Computed values

1. ordered HgSe₀.₄Te₀.₆ (No. 160), (001) in-plane biaxial strain of +3%: SevenNet-l3i5 (machine-learned potential) V/N 35.8 A^3/atom
2. PbGeCSi (No. 156), pressure: 1.5 GPa: rev-vdW-DF2 V/N 19.9 A^3/atom
3. CaCd₂ZnO₄ (calcium cadmium zinc oxide) (No. 156): DFT (PBEsol) V/N 15.4 A^3/atom
4. ordered PtS₀.₅Se₀.₅Te (No. 6), (001) in-plane biaxial strain of -2%: rev-vdW-DF2 V/N 21.3 A^3/atom
5. VTa2C3 (P-3m1): r2SCAN meta-GGA V/N 10.5 A^3/atom
6. Nb₃AlC₂ (niobium aluminum carbide) (No. 194): MACE-MPA-0 (machine-learned potential) V/N 13.7 A^3/atom
7. intermetallic Ru₂FeNi (No. 12), (001) in-plane biaxial strain of +1.2%: MACE-MPA-0 (machine-learned potential) V/N 13.0 A^3/atom
8. Ba₂HfTaO₆ (barium hafnium tantalum oxide) (No. 123), -1.2% axial strain in the [001] direction: DFT (PBE) V/N 14.4 A^3/atom
9. Si₂GeO₆ (No. 5), (001) in-plane biaxial strain of +2.4%: DFT (PBEsol) V/N 13.6 A^3/atom
10. Al₂Ge₂Se₂S₃ (No. 156): DFT-LDA V/N 19.2 A^3/atom
11. SnSi4C5 (I-4m2), -0.75% biaxial strain in the (100) plane: GFN1-xTB (tight binding) V/N 11.5 A^3/atom
12. intermetallic ScRuPd (No. 74): MACE-MPA-0 (machine-learned potential) V/N 17.1 A^3/atom
13. GaAl6P7 (R3m): r2SCAN meta-GGA V/N 20.5 A^3/atom
14. ErNbInC (erbium niobium indium carbide) (No. 186): SevenNet-0 (machine-learned potential) V/N 18.3 A^3/atom
15. ordered K₀.₅Na₀.₅GaO₂ (No. 12): DFT (PBEsol) V/N 11.4 A^3/atom
16. ordered Hf₀.₅Zr₀.₂₅Ti₀.₂₅N (No. 8), (010) in-plane biaxial strain of +3%: PET-OMAD-S (machine-learned potential) V/N 11.4 A^3/atom